Crystal, Symmetry, Case, Theory, Remark, Result
reaction 1/2 [CoCl2]2(g) + 2 SiH(CH3)3(g) → Co(s) + 2 SiCl(CH3)3(g) + H2(g), -, -, r2SCAN+rVV10//rev-vdW-DF2, "this method missed its lab check, putting depositions too far uphill", electronic contribution to the reaction energy -2.35 eV; Gibbs free energy of reaction at 200 °C and 1 bar partial pressure of each gas -2.40 eV; Gibbs free energy of reaction at 300 °C and 1 bar partial pressure of each gas -2.40 eV; Gibbs free energy of reaction at 400 °C and 1 bar partial pressure of each gas -2.41 eV
orthorhombic Ta₃N₅, -, "substitutional Cd on the Ta site, 8f Wyckoff site, 6 N neighbours at a mean 2.09 Å, Δμ_Cd = 0 eV, Δμ_Ta = -1.68 eV", r2SCAN with HSE06 band edges, not checked against measurements, formation energy in the +3 charge state with the Fermi level at the valence band maximum 3.13 eV; formation energy in the +2 charge state with the Fermi level at the valence band maximum 4.39 eV; formation energy in the +1 charge state with the Fermi level at the valence band maximum 5.11 eV; formation energy in the 0 charge state with the Fermi level at the valence band maximum 6.09 eV; formation energy in the -2 charge state with the Fermi level at the valence band maximum 8.56 eV; formation energy in the -3 charge state with the Fermi level at the valence band maximum 9.47 eV
the reaction CH2C(O)CCHC* + O* → CHC(O)CCHC* + OH* on Ir(100), -, -, optB88-vdW//rev-vdW-DF2, "the same calculation in rev-vdW-DF2 missed its lab check; a lower path, on which other bonds change too, may exist", barrier height from the separately adsorbed reactants 1.11 eV
HfF4(100), -, "reaction Hf(OiPr)2* + 2 F* → Hf vacancy + HfF2(OiPr)2(g) at a top Hf atom (originally bonded to 6 F), 1.52 nm² cell", ωB97M-V//r2SCAN+rVV10, not checked against measurements; a state may be metastable, ΔE_des of the etch product 4.50 eV
amorphous HfO2 with 6.7 OH per nm², -, "band of the O-H stretch of weakly hydrogen-bonded OH bonded to two Hf (the higher in wavenumber of 2 such; 2 modes per cell) at the reacting site after the step O-H* + HfCl4 → O-HfCl3* + HCl, 1.2 nm² cell", DFT-PBEsol, "not checked against measurements; one small patch, and a learned potential made the glass; the product may have lower forms", surface-normal component of the infrared intensity per cell 49 km/mol
a 2-atom Zn cluster on bare TiN(100), -, "lowest form found, unreacted with the surface", r2SCAN+rVV10, this method missed its lab check, per-atom dissociation energy of the supported cluster into isolated adatoms 0.21 eV; E_detach (one atom to an isolated adatom) 0.43 eV; formation energy per atom with respect to bulk metal 1.06 eV; energy released per atom on forming the adsorbed cluster from free gas-phase atoms (positive if exothermic) 0.63 eV
an extra Rh atom in amorphous GeO2, -, "charge 0, mean over cells' lowest sites", DFT-r2SCAN, a learned potential made the glass, q_Bader(Rh) 0.54 e; net spin magnetization 1 μB
amorphous Ga-Zn oxide (Ga:Zn = 1:5), -, "O atom (bonded to 5 Zn at 1.95 to 2.21 Å), defect-free, quenched sample 3", r2SCAN with semicore states, such values missed their lab check; a learned potential made the glass, oxygen-17 quadrupolar coupling C_Q 3.23 MHz
amorphous indium gallium zinc oxide with an atomic ratio of In:Ga:Zn = 3:1:1, -, "Ga atom (bonded to 4 O; 3.72 Å from the defect) at interstitial H (charge -1; as a hydroxyl; nearest metals Ga at 2.4 Å, In at 2.5 Å, In at 2.6 Å, Ga at 2.9 Å and In at 3.1 Å)", LAK on r2SCAN geometries, "such values missed their lab check; a learned potential made the glass; it may ionize in a larger cell; metals trap two of the electrons, and in HSE06 such forms are almost never as stable as charge +1; includes a lasting rearrangement of the glass", ⁷¹Ga C_Q -21.4 MHz
monoclinic ZrO₂, "P2₁/c, no. 14", "substitutional N on the O site complexed with substitutional Si on the Zr site, charge +2, at a 3-fold site of O, C1 symmetry, local vibrational mode: the only one, mainly a stretch of O-N", PBEsol at r2SCAN's lattice, "its lab check passed, but had no case like this", harmonic vibrational frequency 1084 cm^-1
the transition state for diffusion of O into the Pt(111) surface, -, "the most weakly bound atom of an adsorbed layer of 4.2 O atoms/nm² (2 per cell), with the others left on the surface, between its most stable site on the surface and that up to 2.15 Å deep", rev-vdW-DF2, -, "O vib. freq. (fixed host, lower of 2 modes ⊥ to path) 608 cm^-1; frequency ν of the stiffer of the two O vibrations perpendicular to the diffusion path, host held fixed 642 cm^-1"
Si vacancy defect near the (001) Si/Al₂O₃ interface, -, "0.2 Å into the Si from interface 1, the upper (001) face of Si against Al2O3, at a site bonded to 2 O + 2 Si", HISS, one site in one model; one charge is only metastable; includes a wider rearrangement of the stack; the carrier is trapped on other atoms nearby; its rebonding leaves an atom further out short of a bond; not converged with the cell's size; the same calculation in HSE06 missed its lab check, "E(-1/-2) − E_V, with E_V of Si 1.78 eV"
amorphous Ga-Zn oxide (Ga:Zn = 1:2), -, "O atom (bonded to 2 Ga and 1 Zn; 3.13 Å from the defect) at interstitial H (charge -1; as H on metal; nearest metals Zn at 1.6 Å, Zn at 2.0 Å, Zn at 2.7 Å, Zn at 2.9 Å and Zn at 3.0 Å)", LAK on r2SCAN geometries, such values missed their lab check; a learned potential made the glass; usually not the lowest form at this charge; includes a lasting rearrangement of the glass, oxygen-17 quadrupolar coupling C_Q 4.65 MHz
"bare, unpassivated NiSi(010) (space group No. 62, Pnma setting, b shortest)", -, "C atom (bonded to H, 2 C and Hf; one of 5 alike) of intact adsorbed HfCp(NMe2)3, θ = 0.44 nm⁻²", RPBE ΔSCF on r2SCAN+rVV10 geometries, "not checked against measurements; the thin slab distorts; the surface is metastable, as it has a lower form; a charge-transfer final state, so the main line may lie higher", "core-level C 1s binding-energy shift (relative to C bonded to H, 2 C and Hf in gaseous HfCp(NMe2)3, after adding the adsorbate-free surface's work function) -0.07 eV"
bare hexagonal La₂O₃(0001), -, "ordered monolayer of the thiol C6H6S (R-SH → RS* + H*, R = phenyl, H* on a surface anion), 2-molecule cell, 4.99 molecules/nm²", r2SCAN+rVV10 on rev-vdW-DF2 geometries, not checked against measurements; includes a rearrangement of the surface, "ΔE_rxn per molecule (vs uncoated surface + gas, negative if favourable) -1.56 eV"
bare Mo(110), -, "ordered monolayer of the phosphonic acid C11H26NO3P (R-PO(OH)2 → RPO3H* + ½ H2, R = 11-aminoundecyl), 4.77 molecules per nm², 1 per cell", optB88-vdW on rev-vdW-DF2 geometries, not checked against measurements; noisy by about 0.05 eV, work function of the bare surface 4.85 eV